Calculated properties

rev-vdW-DF2 gives the reaction CH2C(CH)CH2O* → CH2C(C)CH2O* + H* on Ru(10-15) (remark: not checked against measurements) a reaction energy at infinite separation of the adsorbed species of -0.72 eV.
r2SCAN+rVV10//rev-vdW-DF2 gives MoO(acac)* → MoO* + acac* on Mo(110) (acac: acetylacetonate) (remark: this method puts whole depositions too far uphill) a reaction energy at infinite separation of the adsorbed species of 0.58 eV.